Simulation summary

compound; system; functional; remark; In 1s binding energy shift in the initial-state approximation, relative to the In mean in the pristine film [eV]; initial-state indium 1s core-electron binding energy minus that of the same atom without the defect [eV]
amorphous In-Zn mixed oxide with a molar In-to-Zn ratio of 2:1; "In atom (neighbours O at 2.08, 2.11, 2.14, 2.29, 2.38 and 2.53 Å; nearest metal In at 3.15 Å; 2.24 Å from the defect) at an O vacancy (charge +2; the missing O was bonded to 3 In; nearest metals In at 2.0 Å, In at 2.0 Å, In at 2.2 Å, In at 3.4 Å and In at 3.4 Å)"; DFT-r2SCAN; "not checked against measurements; a learned potential made the glass; without the cell's charged background, about 0.2 eV higher per unit of positive charge; with the core hole its sign may differ"; -0.03; -0.31
amorphous In-Ga-Zn oxide (In:Ga:Zn = 10:1:1); "In atom (with a share of the trapped electrons; neighbours O at 2.06, 2.14, 2.15 and 2.45 Å; nearest metal In at 2.85 Å; 2.05 Å from the defect) at an O vacancy (charge 0; the missing O was bonded to 3 In and 1 Zn; nearest metals In at 2.1 Å, In at 2.1 Å, Zn at 2.6 Å, In at 2.9 Å and Zn at 3.7 Å)"; DFT-r2SCAN; "not checked against measurements; a learned potential made the glass; with the core hole its sign may differ"; 0.23; 0.15
am-In2O3; "In atom (bonded to 6 O; 3.81 Å from the defect) at interstitial H (charge +1; as a hydroxyl; nearest metals In at 2.4 Å, In at 2.7 Å, In at 2.8 Å, In at 2.9 Å and In at 3.7 Å)"; DFT-r2SCAN; "not checked against measurements; a learned potential made the glass; without the cell's charged background, about 0.2 eV higher per unit of positive charge; with the core hole its sign may differ"; -0.18; 0.01
amorphous indium gallium zinc oxide with an atomic ratio of In:Ga:Zn = 2:1:2; "In atom (neighbours O at 2.18, 2.18, 2.19 and 2.22 Å; H at 1.89 and 2.10 Å; nearest metal Zn at 3.00 Å; 1.89 Å from the defect) at an O vacancy holding two H (charge 0; as two H on metals; the missing O was bonded to 3 In and 1 Zn; nearest metals In at 2.0 Å, Zn at 2.1 Å, In at 2.2 Å, In at 2.3 Å and Zn at 3.6 Å)"; DFT-r2SCAN; "not checked against measurements; a learned potential made the glass; with the core hole its sign may differ"; 0.45; 0.22